A surface O atom (bonded to Al, and to C of the adsorbate; 0.6 Å above the adsorbate-free surface's top heavy atom) beside reacted CF2 (split into CF (on Al and O) and F (on Al)) on bare non-crystalline Al2O3 (coverage 0.90 per nm²) was studied in r2SCAN ΔSCF on r2SCAN+rVV10 geometries (remark: its lab check passed, but had no case like this; one small patch, and a learned potential made the glass; other products may be lower), where its ΔBE_initial(O 1s) vs. substrate peak equals 2.08 eV. Within PBEsol ΔSCF on HSE06 geometries, an O atom (bonded to 1 Ga at 1.84 Å, 2 Zn at 1.95 to 2.05 Å and 1 In at 2.21 Å; 3.0 Å from the defect's centre; 4.1 Å into the amorphous InGaZn4O7 from the interface) at C on O's site with added H (charge 0; spin moment 1 μB; 1.4 Å into the amorphous InGaZn4O7 from the interface) in a stack of amorphous Al2O3/amorphous InGaZn4O7 heterostructure (remark: atoms' shifts narrowly missed their lab check; one small model of the interface; includes a wider rearrangement of the stack; atoms move off their sites) is found to have an initial-state component of the O 1s CLS vs. the same atom in the defect-free cell of 0.75 eV and a final-state contribution to the O 1s core-level shift relative to the same atom without the defect of -0.12 eV. A surface O atom (bonded to Hf, and to N of the adsorbate; 0.4 Å above the adsorbate-free surface's top heavy atom; one of 2 alike) beside reacted NF3 (split into N (on O) and 3 × F (on Hf)) on bare (001) surface of monoclinic HfO2 (coverage 0.95 per nm²) was studied in r2SCAN ΔSCF on r2SCAN+rVV10 geometries (remark: its lab check passed, but had no case like this; the surface is metastable, as it has a lower form; other products may be lower), where its ΔBE_initial(O 1s) vs. substrate peak equals 1.83 eV. Within r2SCAN ΔSCF on r2SCAN+rVV10 geometries, an O atom (in O4Ru; bonded to Ru, and to N of the surface) of reacted RuO4 (split into O3Ru (on Ga and N) and O (on Ga)) on bare GaN(10-10) surface (coverage 1.01 per nm²) (remark: not checked against measurements; other products may be lower) is found to have an initial-state term of ΔEB(O 1s) relative to O attached to Ru in RuO4 gas of 0.20 eV. Within r2SCAN ΔSCF on r2SCAN+rVV10 geometries, a surface O atom (bonded to 3 La, and to Zr of the adsorbate; 0.4 Å below the adsorbate-free surface's top heavy atom) beside the adsorbed product of the step O-Zr(C5H5)(NMe2)2* + H2O → O-Zr(C5H5)(NMe2)(OH)* + HNMe2 (earlier: ZrCp(NMe2)3 binds at O-H and loses NMe2 as HNMe2) on hydroxylated hexagonal La2O3(0001), with 10.0 OH per nm² (coverage 0.83 per nm²) (remark: its lab check passed, but had no case like this; one of several forms of this termination; the surface is metastable, as it has a lower form; the substrate's O line converged slowly; the product may have lower forms) is found to have a ΔBE_initial(O 1s) vs. substrate peak of -0.03 eV. Within r2SCAN ΔSCF on r2SCAN+rVV10 geometries, an O atom (in C6H15O6Si; bonded to H and O; accepting an H bond from O, donating an H bond to O) of the adsorbed product of the step O-Si(OEt)3* + O3 → O-Si(OEt)2(OCHMe-OOOH)* (earlier: Si(OEt)4 binds at O-H and loses OEt as EtOH) on α-cristobalite SiO2(101) surface with 4.9 single silanol groups per nm² (coverage 0.61 per nm²) (remark: its lab check passed, but had no case like this; the product may have lower forms) is found to have a ΔBE_initial(O 1s) vs. substrate peak of 2.24 eV. An O atom (bonded to 2 Hf at 2.06 to 2.36 Å and 2 Zr at 2.14 to 2.28 Å; 2.4 Å from the defect's centre; 5.4 Å into the orthorhombic Hf0.5Zr0.5O2 from the interface) at an O vacancy (charge +1; spin moment 1 μB; 4.5 Å into the orthorhombic Hf0.5Zr0.5O2 from the interface) in a stack of (100)-oriented orthorhombic Hf0.5Zr0.5O2 on amorphous SiO2 was studied in PBEsol ΔSCF on HSE06 geometries (remark: atoms' shifts narrowly missed their lab check; one small model of the interface; the alloy is an ordered stand-in), where its initial-state component of the O 1s CLS vs. the same atom in the defect-free cell equals 0.32 eV and its final-state contribution to the O 1s core-level shift relative to the same atom without the defect equals -0.11 eV. An O atom (bonded to 2 Si at 1.61 to 1.64 Å with an angle of 132°; 4.2 Å from the defect's centre; 0.8 Å into the amorphous SiO2 from the Si0.75Ge0.25/SiO2 interface at the channel's upper face) at a Si vacancy with added 2 H (charge -1; spin moment 1 μB; 2.5 Å into the Si0.75Ge0.25 from the Si0.75Ge0.25/SiO2 interface at the channel's upper face) in a stack of HfO2/SiO2 on s-Si0.75Ge0.25(001) (pseudomorphic to Si) was studied in PBEsol ΔSCF on HSE06 geometries (remark: atoms' shifts narrowly missed their lab check; one small model of the interface; the alloy is an ordered stand-in), where its ground-state part of the O 1s core-level binding-energy shift vs. the average line in defect-free a-SiO2 on the channel's upper face equals -0.22 eV and its final-state effect on the O 1s core-level shift relative to the mean O 1s line of pristine amorphous SiO2 on the channel's upper face equals -0.48 eV. An O atom (bonded to 4 Zr at 2.18 to 2.44 Å; 4.6 Å from the defect's centre; 5.4 Å into the amorphous ZrO2 from the other interface) at an O vacancy (charge +1; spin moment 1 μB; 5.6 Å into the amorphous ZrO2 from the interface) in a stack of amorphous ZrO2/amorphous Al2O3 heterostructure was studied in PBEsol ΔSCF on HSE06 geometries (remark: atoms' shifts narrowly missed their lab check; one small model of the interface; includes a wider rearrangement of the stack), where its O 1s binding energy shift due to initial-state effects, relative to the line averaged over the interior of the amorphous ZrO2 before the defect is introduced equals 0.20 eV and its final-state contribution to the O 1s core-level shift relative to the mean line inside defect-free amorphous ZrO2 equals -0.20 eV. The Mg–Zn complex (Mg_In–Zn_In) in c-In2O3 (charge 0, on the In site with 6 O at 2.13 to 2.23 Å, atom: O with 1 O at 1.52 Å, 1 Mg at 2.05 Å and 2 In at 2.37 to 2.39 Å, 2.1 Å from the defect) was studied in r2SCAN ΔSCF (remark: such values missed their lab check), where its initial-state contribution to the O 1s core-level shift relative to the perfect crystal equals 1.83 eV.